Simulation summary

Within the mean of r2SCAN and BEEF-vdW, O_ads on Os/Ru(0001) capped with one monolayer of Pd is found to have an O chemisorption energy at 1/4 ML of -0.813 eV, a differential O chemisorption energy (1/4 → 1/2 ML) of -0.127 eV, an adsorption energy of oxygen on increasing the coverage from 1/2 to 1 ML of 1.17 eV, a Δφ(θ = 1/4 ML) of 1.07 eV, a ν(O–surface) at 1/4 ML coverage of 456 cm-1 and a layer inversion energy for the two outermost layers under adsorbed oxygen of 0.035 eV atom⁻¹. Within PET-MAD (a learned potential), oxygen adsorbed on a single atomic layer of zinc on cobalt (0001) is found to have an O chemisorption energy at 1/4 ML of -2.25 eV, a differential O chemisorption energy (1/4 → 1/2 ML) of -1.13 eV, an adsorption energy of oxygen on increasing the coverage from 1/2 to 1 ML of 1.19 eV and a ν(O–surface) at 1/4 ML coverage of 429 cm-1. O adsorbed on monolayer Pt on Os/Re(0001) under +2.2% strain was studied in the mean of r2SCAN and BEEF-vdW, where its O chemisorption energy at 1/4 ML equals -0.824 eV, its differential O chemisorption energy (1/4 → 1/2 ML) equals -0.448 eV, its adsorption energy of oxygen on increasing the coverage from 1/2 to 1 ML equals 0.474 eV, its ν(O–surface) at 1/4 ML coverage equals 427 cm-1 and its layer inversion energy for the two outermost layers under adsorbed oxygen equals -0.072 eV atom⁻¹. atomic oxygen on a Re monolayer on Rh/Re(0001) was studied in the mean of r2SCAN and BEEF-vdW, where its O chemisorption energy at 1/4 ML equals -3.60 eV, its differential O chemisorption energy (1/4 → 1/2 ML) equals -3.36 eV, its adsorption energy of oxygen on increasing the coverage from 1/2 to 1 ML equals -3.07 eV, its ν(O–surface) at 1/4 ML coverage equals 519 cm-1 and its layer inversion energy for the two outermost layers under adsorbed oxygen equals 0.28 eV atom⁻¹. the O/Ni(111) system at an applied strain of +4% was studied in the mean of r2SCAN and BEEF-vdW, where its O chemisorption energy at 1/4 ML equals -2.55 eV, its differential O chemisorption energy (1/4 → 1/2 ML) equals -1.76 eV, its adsorption energy of oxygen on increasing the coverage from 1/2 to 1 ML equals -0.373 eV and its layer inversion energy for the two outermost layers under adsorbed oxygen equals 0.00 eV atom⁻¹. O/V(1 ML)/Ru(0001) (ε = +3%) was studied in PET-MAD (a learned potential), where its O chemisorption energy at 1/4 ML equals -6.74 eV, its differential O chemisorption energy (1/4 → 1/2 ML) equals -6.19 eV, its adsorption energy of oxygen on increasing the coverage from 1/2 to 1 ML equals -5.47 eV and its ν(O–surface) at 1/4 ML coverage equals 512 cm-1. Within r2SCAN (VASP, four layers), an O-covered Ir monolayer on Ir/Os(0001) under a strain of +2% is found to have an O chemisorption energy at 1/4 ML of -2.08 eV and a ν(O–surface) at 1/4 ML coverage of 471 cm-1. Within PET-MAD (a learned potential), the O/Os(0001) system at an applied strain of -3% is found to have an O chemisorption energy at 1/4 ML of -3.15 eV, a differential O chemisorption energy (1/4 → 1/2 ML) of -2.92 eV, an adsorption energy of oxygen on increasing the coverage from 1/2 to 1 ML of -2.24 eV and a ν(O–surface) at 1/4 ML coverage of 541 cm-1. Within the mean of r2SCAN and BEEF-vdW, oxygen on Au(111) at +2% strain is found to have an O chemisorption energy at 1/4 ML of -0.222 eV, a Δφ(θ = 1/4 ML) of 0.65 eV, a ν(O–surface) at 1/4 ML coverage of 341 cm-1 and a layer inversion energy for the two outermost layers under adsorbed oxygen of 0.00 eV atom⁻¹. Within HSE06 (our DFT code, free layers: 2, k points: 12, layers: 4), the O/Ir(111) system at an applied strain of +2% is found to have an O chemisorption energy at 1/4 ML of -1.88 eV and a Δφ(θ = 1/4 ML) of 0.15 eV. Within PET-MAD (a learned potential), the O/Cu(111) system at an applied strain of +2% is found to have an O chemisorption energy at 1/4 ML of -2.80 eV, a differential O chemisorption energy (1/4 → 1/2 ML) of -1.52 eV, an adsorption energy of oxygen on increasing the coverage from 1/2 to 1 ML of 0.212 eV and a ν(O–surface) at 1/4 ML coverage of 452 cm-1. O/Re(1 ML)/Os(0001) (ε = +2%) was studied in the mean of r2SCAN and BEEF-vdW, where its O chemisorption energy at 1/4 ML equals -3.62 eV, its differential O chemisorption energy (1/4 → 1/2 ML) equals -3.45 eV, its adsorption energy of oxygen on increasing the coverage from 1/2 to 1 ML equals -3.13 eV, its Δφ(θ = 1/4 ML) equals -0.054 eV, its ν(O–surface) at 1/4 ML coverage equals 529 cm-1 and its layer inversion energy for the two outermost layers under adsorbed oxygen equals 0.26 eV atom⁻¹. Within the mean of r2SCAN and BEEF-vdW, an O-covered Ir monolayer on Ir/Pt(111) under a strain of +0.6% is found to have an O chemisorption energy at 1/4 ML of -1.85 eV, a Δφ(θ = 1/4 ML) of 0.07 eV and a layer inversion energy for the two outermost layers under adsorbed oxygen of 0.00 eV atom⁻¹. the O/Pd(111) system at an applied strain of -4% was studied in r2SCAN (VASP, four layers), where its O chemisorption energy at 1/4 ML equals -1.23 eV and its Δφ(θ = 1/4 ML) equals 0.51 eV. O/Re/Pd/Re(0001) at -2% strain was studied in r2SCAN (our DFT code), where its O chemisorption energy at 1/4 ML equals -3.59 eV, its differential O chemisorption energy (1/4 → 1/2 ML) equals -3.55 eV, its adsorption energy of oxygen on increasing the coverage from 1/2 to 1 ML equals -3.26 eV and its ν(O–surface) at 1/4 ML coverage equals 530 cm-1. O/Os(1 ML)/Pt(111) (ε = +5%) was studied in PET-MAD (a learned potential), where its O chemisorption energy at 1/4 ML equals -5.01 eV, its differential O chemisorption energy (1/4 → 1/2 ML) equals -3.86 eV, its adsorption energy of oxygen on increasing the coverage from 1/2 to 1 ML equals -2.57 eV and its ν(O–surface) at 1/4 ML coverage equals 394 cm-1.